Computed values

oxygen vacancy with incorporated nitrogen near the interface between amorphous SiO2 and the amorphous InGaZnO4 beneath it, 2.2 Å from interface 1 on the amorphous InGaZnO4 side | TASK (remark: one site in one model; a metastable level in HSE06; the glass itself may hold the carrier; includes a wider rearrangement of the stack; the same calculation in HSE06 missed its lab check) | ε(+1/0) − E_VBM, a-InGaZnO4: 0.41 eV
amorphous Ga-Zn mixed oxide with a molar Ga-to-Zn ratio of 5:1, Ga atom (with a share of the trapped electrons; neighbours O at 1.86, 1.90 and 1.93 Å; nearest metal Ga at 2.80 Å; 1.54 Å from the defect) at an O vacancy (charge 0; the missing O was bonded to 2 Ga and 2 Zn; nearest metals Ga at 1.5 Å, Ga at 1.7 Å, Zn at 2.5 Å, Zn at 2.6 Å and Ga at 3.3 Å) | r²SCAN (remark: a learned potential made the glass) | excess s-electron population in the atomic sphere over that of the same atom in the absence of the defect: 0.06
SiCl2I surface species on a CoSi2(111) slab with silicon termination | r²SCAN+rVV10//rev-vdW-DF2 (remark: the same calculation in rev-vdW-DF2 missed its lab check) | formation energy relative to HCl(g), SiH4(g), HI(g) and H2(g): -3.64 eV
HfO2:La (Pca2₁, 6.25% cation-site substitution, 1.56% of O sites vacant for charge balance), (001) film, +2% biaxial strain, one Hf30La2O63 SQS | r²SCAN (remark: not checked against measurements) | unit-cell dimension a: 5.387 Å | lattice parameter b: 5.158 Å | cell length c: 5.054 Å
a-InGaZnO (In:Ga:Zn = 4:1:1), Ga atom (bonded to 4 O; 3.05 Å from the defect) at an O vacancy (charge +2; the missing O was bonded to 1 In, 1 Ga and 2 Zn; nearest metals In at 2.3 Å, Zn at 2.4 Å, Zn at 2.5 Å, Ga at 3.1 Å and Zn at 3.2 Å) | LAK on r²SCAN geometries (remark: such values missed their lab check; a learned potential made the glass; includes a lasting rearrangement of the glass) | C_Q (e²qQ/h) of ⁷¹Ga: 11.6 MHz
CO adsorbed on Ni(111) | rev-vdW-DF2 | ZPE change on adsorption: 0.05 eV | net charge of the adsorbed species by Bader analysis: -0.38 e | work function change upon adsorption at one adsorbate per 0.85 nm²: 0.36 eV | maximum harmonic vibrational wavenumber of the adsorbate: 1764 1/cm
a-InGaZnO (In:Ga:Zn = 2:2:1), In atom (bonded to 6 O at 2.09 to 2.44 Å), quenched sample no. 7, free of defects | HSE06 on r²SCAN geometries (remark: such values missed their lab check, which had only other elements; a learned potential made the glass) | ¹¹⁵In C_Q: -253 MHz
(-111)-oriented monoclinic HfO2 after surface hydroxylation (2.3 × 10¹⁴ terminal and 2.3 × 10¹⁴ bridging OH groups/cm²), Hf atom (in C12H14Hf; bonded to 10 C, and to 2 O of the surface) of the adsorbed product of the step O-H* + O-Hf(MeCp)2(OMe)* → (O)2Hf(MeCp)2* + MeOH (earlier: Hf(MeCp)2Me(OMe) binds at O-H and loses Me as CH4), surface concentration Γ = 0.76 nm⁻² | PBEsol ΔSCF on r²SCAN+rVV10 geometries (remark: not checked against measurements; the product may have lower forms; less sure for a transition metal in a compound) | core-level Hf 4f7/2 binding-energy shift (relative to Hf bonded to O and 11 C in gaseous Hf(MeCp)2Me(OMe)): 0.36 eV
CH3C(O)2CHC(CH)O* + O* → CH3C(O)2CHC(C)O* + OH* step on the (10-11) surface of Ru | harmonic transition-state theory on optB88-vdW//rev-vdW-DF2 (remark: the same calculation in rev-vdW-DF2 missed its lab check on barriers) | log₁₀(k1/s⁻¹), forward step, per site with θ = 1 for each adsorbed reactant, T = 200 °C: -3.8 | log₁₀(k1/s⁻¹), forward step, per site with θ = 1 for each adsorbed reactant, T = 300 °C: -0.9 | log₁₀(k1/s⁻¹), forward step, per site with θ = 1 for each adsorbed reactant, T = 400 °C: 1.2 | log10 of the reverse rate constant in s⁻¹ at 300 °C, per site at unit coverages: -0.1
gaseous Si(vinyl)3, name: trivinylsilicon | binary-encounter-Bethe (BEB) theory on Hartree-Fock orbitals with an ωB97M-V threshold (remark: not checked against measurements) | electron-impact TICS at 50 eV: 17.1 Å² | electron-impact TICS at 70 eV: 17.8 Å² | electron-impact TICS at 100 eV: 17.0 Å² | electron-impact TICS at 200 eV: 13.2 Å² | electron-impact TICS at 500 eV: 7.59 Å² | electron-impact TICS at 1000 eV: 4.57 Å²
elementary step AlHF2* + * → AlHF* + F* on RuAl(100) with Al termination | optB88-vdW//rev-vdW-DF2 (remark: the same calculation in rev-vdW-DF2 missed its lab check) | ETS − EIS, with the adsorbed reactant as initial state: 0.91 eV | transition-state level on the energy profile, with the gas-phase reactant as zero: -1.57 eV
H at an interstitial site in amorphous In-Ga-Zn oxide (In:Ga:Zn = 1:3:6 at. ratio), 154-atom model no. 7 | HSE06 (relaxed in HSE06) + transition-state theory with r²SCAN prefactors (remark: a learned potential made the glass; the activation energy is too high, to judge by measurements) | effective activation energy of defect diffusion, charge state +1, 100 to 400 °C: 1.15 eV | log10 of the frequency factor D0 for diffusion in cm²/s, charge +1, 100–400 °C: -1.2
amorphous-phase InGaZnO4, reaction Ga-O + H2 → Ga-H + H-O of one molecule with one Ga-O bond, minimum encountered when sampling such bonds | rev-vdW-DF2 on r²SCAN+rVV10 geometries (remark: barely checked against measurements; a learned potential made the glass; probably about 0.2 eV too low, to judge by coupled cluster on molecules; the search is unsure in glasses with a metal; reducing the cations instead may be far more favourable; the attacked bond doesn't fully break) | E(TS) − E(free molecule) − E(empty glass): 1.11 eV
H2S adsorbed on GaN(0001), with three F for every four top Ga atoms, coverage 0.95 per nm², intact | r²SCAN+rVV10 (remark: the slab has an unscreened polarization field; a bond of the surface opens) | net charge of the adsorbed species by Bader partitioning: 0.28 e | vacuum level shift upon adsorption: -0.23 eV
amorphous In-Ga mixed oxide with a molar In-to-Ga ratio of 3:1, O atom (bonded to 3 In and 1 Ga; 3.02 Å from the defect) at an O vacancy (charge 0; the missing O was bonded to 3 In and 1 Ga; nearest metals In at 1.9 Å, In at 2.2 Å, In at 2.5 Å, Ga at 3.1 Å and Ga at 3.5 Å) | r²SCAN (remark: not checked against measurements; a learned potential made the glass; it may ionize in a larger cell; includes a lasting rearrangement of the glass; with the core hole its sign may differ) | initial-state O 1s core-level binding energy shift relative to the O average in the defect-free film: 0.41 eV | initial-state O 1s core-level binding energy shift relative to the same atom in the defect-free structure: 0.10 eV
(110) face of bare molybdenum, ordered monolayer of the sulfonic acid C4H10O3S (R-SO3H → RSO3* + ½ H2, R = butyl), areal density 4.77 nm⁻², 1-molecule supercell | rev-vdW-DF2 (remark: this kind of calculation missed its lab check) | SAM thickness (uncoated surface's top atom to molecules' top atom, H atoms excluded): 7.2 Å
zinc-blende BP in F-43m, interstitial N, charge +1, no free-carrier scattering, 1e20 defects/cm³ | PBEsol (partly with r²SCAN force constants) + T-matrix and Boltzmann transport (remark: the same calculation in r2SCAN missed its lab check on dopants that give free carriers; from a small supercell, whose images affect the defect strongly) | lattice contribution to thermal conductivity at 300 K including boundary scattering with Lb = 20 nm: 25.8 W/(m K) | lattice contribution to thermal conductivity at 300 K including boundary scattering with Lb = 100 nm: 55.5 W/(m K) | lattice contribution to thermal conductivity at 300 K including boundary scattering with Lb = 1000 nm: 94.3 W/(m K)
nitrided SiO2 on the polar faces of 4H-SiC, interstitial H (charge +1; 0.8 Å into the amorphous SiO2 from the interface at the C face (000-1) of 4H-SiC; nearest its centre are H at 0.0 Å, O at 1.0 Å and O at 1.5 Å) in a stack | PBEsol on HSE06 geometries (remark: atoms' shifts narrowly missed their lab check; one small model of the interface) | defect-induced initial-state O 1s core-level shift for one atom 1.0 Å from the defect center: 2.74 eV | defect-induced initial-state O 1s core-level shift for one atom 1.5 Å from the defect center: 1.51 eV | defect-induced initial-state C 1s core-level shift for one atom 2.0 Å from the defect center: 0.87 eV | defect-induced initial-state Si 2p core-level shift for one atom 2.3 Å from the defect center: 1.30 eV | defect-induced initial-state C 1s core-level shift for one atom 2.5 Å from the defect center: 0.72 eV | defect-induced ΔEB(Si 2p) (initial state, one atom 2.6 Å from the defect center, lower of 2 distinct values there): 0.58 eV
Al3Sc, A step (close-packed, with a square microfacet) on the (111) surface, L12 structure, unreconstructed, one layer high, from the vicinal (112) surface with terraces 6.7 Å wide, lowest-energy edge termination in PBEsol at midway chemical potentials, whose least coordinated atom is Sc with 7 neighbours, with 0.33 more Sc atoms per period than the crystal and its terraces would have | LDA on rescaled PBEsol geometries (remark: the same calculation in r2SCAN+rVV10 missed its lab check) | E_step per period (μ halfway between the pure-element limits): 561 meV | ledge energy per unit length at the centre of the chemical potential window set by the pure elements: 98.2 meV/Å | ledge energy per edge period in equilibrium with a pure aluminum reservoir: 893 meV | ledge energy per edge period in equilibrium with a pure scandium reservoir: 229 meV
gaseous Ti(NEtMe)3⁺, singlet, rearranged, cation of: tris(ethylmethylamido)titanium | ωB97X-D3(BJ) | ZPE: 9.088 eV
beta-Si3N4, Sb-on-N substitution (SbN), -2 charge state, on the nitrogen site with 3 silicon neighbors between 1.73 and 1.74 Å | r²SCAN (remark: such values missed their lab check; the frozen core may make Si's shifts 10 to 20% too large) | defect-induced change in the 2p binding energy of one silicon atom 1.8 Å from the center of the defect (initial-state model, relative to the perfect crystal): -2.56 eV | defect-induced change in the 2p binding energy of one silicon atom 1.9 Å from the center of the defect (initial-state model, relative to the perfect crystal): -1.53 eV | defect-induced change in the 2p binding energy of one silicon atom 2.0 Å from the center of the defect (initial-state model, relative to the perfect crystal): -1.52 eV | defect-induced change in the 2p binding energy of one silicon atom 3.0 Å from the center of the defect (initial-state model, relative to the perfect crystal): -0.72 eV | defect-induced change in the 2p binding energy of one silicon atom 3.2 Å from the center of the defect (initial-state model, relative to the perfect crystal): -1.52 eV | defect-induced change in the 2p binding energy of one silicon atom 3.6 Å from the center of the defect (initial-state model, relative to the perfect crystal): -1.48 eV
Ni(CH2CHCH)Cp adsorbed on Ni-terminated δ-Ni2Si(100) (axes b < a < c) | RPBE//rev-vdW-DF2 (remark: the same calculation in rev-vdW-DF2 missed its lab check) | formation energy relative to Ni(s), CH4(g) and H2(g): 9.75 eV
clean TiN(100) surface, O atom (in C3H5O2; bonded to C, and to Ti of the surface; one of 2 alike) of reacted EtCOOH (split into C3H5O2 (on Ti) and H (on Ti)), surface concentration Γ = 0.86 nm⁻² | r²SCAN+rVV10 (remark: other products may be lower) | d(O–C): 1.27 Å | O–Ti bond length to the surface: 2.06 Å | height relative to the topmost heavy atom of the surface before adsorption: 2.0 Å
(101)-oriented α-cristobalite SiO2 with a single-silanol surface concentration of 4.9 × 10¹⁴ cm⁻², Hf atom (in C4H9Cl2HfO; bonded to O and 2 Cl, and to 2 O of the surface) of the adsorbed product of the step O-HfCl3* + tBuOH → O-HfCl2(OtBu)* + HCl (earlier: HfCl4 binds at O-H and loses Cl as HCl), surface concentration Γ = 0.61 nm⁻² | HSE06 ΔSCF on r²SCAN+rVV10 geometries (remark: its lab check passed, but had no case like this; its calibration, in a metal, may not carry over; the product may have lower forms; less sure for a transition metal in a compound) | Hf 4f7/2 core ionization energy (relative to the vacuum level of the surface with no adsorbate, calibrated using one experimental peak): 22.79 eV